CrTa₂ (001) surface in I4/mmm, 4.8 Å film
functional: HISS
DOS near EF (about ±0.2 eV): 0.511 states/eV per atom

InAuPt₂La₃Mg₂ (010) surface in Amm2, 13.2 Å film
functional: HISS
DOS near EF (about ±0.2 eV): 0.616 states/eV per atom

Mo₈W₂Ta (001) surface in C2/m, 17.8 Å film
functional: r²SCAN+SOC
DOS near EF (about ±0.2 eV): 0.602 states/eV per atom

orthorhombic SnTi₃ (110) surface, 15.0 Å film
functional: DFT-HSE06
DOS near EF (about ±0.2 eV): 0.659 states/eV per atom

NiAu2 in C2/m, (001) surface, 13.4 Å film
functional: DFT (LDA)
DOS near EF (about ±0.2 eV): 0.921 states/eV per atom
spin polarisation in the vicinity of the Fermi level: -37.13 %
largest on-site spin moment: 0.271 μ_B

NbRuCu in I4mm, (110) surface, 9.1 Å film
functional: HISS
DOS near EF (about ±0.2 eV): 0.463 states/eV per atom

Mg4IrCu in P4/mmm
functional: vdW-DF
DOS near EF (about ±0.2 eV): 0.302 states/eV per atom

AuIn8 in I4/mmm, (100) surface, 4.9 Å film
functional: DFT-PBEsol
remark: doubtful
DOS near EF (about ±0.2 eV): 0.737 states/eV per atom

Zn₄AgSr₅ (101) surface in P4/mmm, 7.5 Å film
functional: DFT-r2SCAN
DOS near EF (about ±0.2 eV): 0.791 states/eV per atom

MnCrSe₄ in P2/m
functional: DFT-r2SCAN
DOS near EF (about ±0.2 eV): 0.327 states/eV per atom
spin polarisation in the vicinity of the Fermi level: 49.43 %
largest on-site spin moment: 3.362 μ_B

Ti₅GeSb₂ (101) surface in I4/mcm, 6.9 Å film
functional: DFT-PBEsol
DOS near EF (about ±0.2 eV): 1.297 states/eV per atom

Ga₂IrO₆, (010)-cut slab, about 10 Å thick (on the ordered crystal's own axes)
functional: DFT-HSE06
DOS near EF (about ±0.2 eV): 0.246 states/eV per atom

PtCu3 in P63/mmc
functional: DFT (LDA)
DOS near EF (about ±0.2 eV): 0.359 states/eV per atom

YLaGe₃ (001) surface in Cmcm, 8.0 Å film
functional: DFT-PBEsol
remark: doubtful
DOS near EF (about ±0.2 eV): 0.617 states/eV per atom

AlAg₂Y in Fm3̄m
functional: DFT-HSE06
DOS near EF (about ±0.2 eV): 0.285 states/eV per atom
average electron speed at the Fermi level: 8.049 10⁵ m/s

MoV₁₀ (100) surface in C2/m, 15.9 Å film
functional: DFT (LDA)
DOS near EF (about ±0.2 eV): 1.407 states/eV per atom

AuPt₂Hf (110) surface in P4/mmm, 12.2 Å film
functional: DFT-r2SCAN
DOS near EF (about ±0.2 eV): 0.327 states/eV per atom

Zr₂MgN (112̄0) surface in R3m, 6.5 Å film
functional: DFT-r2SCAN
DOS near EF (about ±0.2 eV): 0.807 states/eV per atom

Se in Pm3̄m
functional: vdW-DF3-opt1
DOS near EF (about ±0.2 eV): 0.500 states/eV per atom
average electron speed at the Fermi level: 15.89 10⁵ m/s

Pt5In, (010) film, about 8 Å thick ({110} on the underlying cubic axes)
functional: DFT-r2SCAN
DOS near EF (about ±0.2 eV): 1.134 states/eV per atom

ordered Mg₀.₂Zn₀.₈Pt (101) surface in P4/mmm, 8.5 Å film
functional: r²SCAN+SOC
DOS near EF (about ±0.2 eV): 0.291 states/eV per atom

Sn₂AuSb in R3̄m
functional: DFT-PBEsol
DOS near EF (about ±0.2 eV): 0.435 states/eV per atom
average electron speed at the Fermi level: 9.722 10⁵ m/s

AgRhMg₆ (100) surface in I4/mmm, 9.1 Å film
functional: DFT-r2SCAN
DOS near EF (about ±0.2 eV): 0.440 states/eV per atom

CuFeO in P4/nmm, 2D sheet, 1 layer
functional: MVS
remark: not the ground state
DOS near EF (about ±0.2 eV): 0.662 states/eV per atom
spin polarisation in the vicinity of the Fermi level: -72.07 %
largest on-site spin moment: 3.677 μ_B

GaAu (112̄0) surface in P6₃/mmc, 9.6 Å film
functional: SCAN+rVV10
DOS near EF (about ±0.2 eV): 0.386 states/eV per atom

NiRhMg₄ in I422
functional: r²SCAN+rVV10
remark: doubtful
DOS near EF (about ±0.2 eV): 0.464 states/eV per atom

Fe7Ir in I4/mmm, (100) surface, 8.0 Å film
functional: DFT-HSE06
DOS near EF (about ±0.2 eV): 0.381 states/eV per atom
largest on-site spin moment: 3.296 μ_B

Ag₂YBa (110) surface in P4/mmm, 10.6 Å film
functional: MS-PBEl
DOS near EF (about ±0.2 eV): 0.952 states/eV per atom

Ag₂RhMg₃ (101̄0) surface in P3̄m1, 7.8 Å film
functional: r²SCAN+D3(BJ)-ATM
remark: doubtful
DOS near EF (about ±0.2 eV): 0.353 states/eV per atom

NbFeGe₂ in P4/nmm
functional: DFT-PBEsol
DOS near EF (about ±0.2 eV): 0.595 states/eV per atom
spin polarisation in the vicinity of the Fermi level: -28.84 %
isotropic shear modulus μ (Hill approximation): 84.40 GPa
Young's modulus E in the Hill approximation: 216.0 GPa
elastic stiffness constant C11: 244.0 GPa
elastic stiffness constant C12: 155.6 GPa

Al₈Rh₂Fe, (001)-cut slab, about 11 Å thick (on the ordered crystal's own axes), with In for the outermost Al
functional: SCAN+rVV10
DOS near EF (about ±0.2 eV): 0.234 states/eV per atom

CuRu₆Ta₅ (001) surface in Immm, 19.7 Å film
functional: rev-vdW-DF2
DOS near EF (about ±0.2 eV): 0.569 states/eV per atom